Computed values

We ran DFT-r2SCAN on GaNb2V3 [P6_3/mmc] and found that its ⟨q_Bader⟩(Nb) is 0.46 e, its ⟨q_Bader⟩(V) is 0.04 e and its ⟨q_Bader⟩(Ga) is -1.04 e. We ran DFT-r2SCAN on F8Li3Ti [Cmcm] and found that its m*h,∥c is 5.2 mₑ, its m*h,a is 7.0 mₑ and its b-axis hole mass mh,b is 11 mₑ. When Ba5NiAg [C2/c] is calculated with DFT-r2SCAN, the formation enthalpy is 0.0 eV atom⁻¹. We ran DFT-r2SCAN on AgAu5Ga [P4/mmm] and found that its nearest-neighbour bond length d(Au–Ga) is 2.61 angstrom, its nearest-neighbour bond length d(Ag–Au) is 2.92 angstrom and its nearest-neighbour Au–Au distance is 2.92 angstrom. When Ga4Ru4Sr3 [I-43m] is calculated with DFT-r2SCAN, the CIELAB lightness L* is 77, the CIELAB a* is 4, the color parameter b* is 15 and the chroma C* is 15. We ran r²SCAN shifted to the HSE06 gap on BiKO2 [C2/c] and found that its index of refraction for b-polarized light (589 nm) is 2.02, its principal refractive index at 589 nm (axis inclined 17° to c) is 2.08 and its real part of the refractive index at 589 nm with the electric field 60° off the a axis is 2.22. When Ba3BiSn4 [I4/mcm] is calculated with DFT-r2SCAN, the ε1 at 633 nm is 1.7 and the imaginary part of the dielectric constant at a wavelength of 633 nm is 15. We ran DFT-r2SCAN on Ag4Ca2MgZn3 [P-4m2] and found that its nearest-neighbour bond length d(Ag–Zn) is 2.55 angstrom, its nearest-neighbour bond length d(Mg–Ag) is 2.72 angstrom and its nearest-neighbour bond length d(Ca–Zn) is 3.24 angstrom.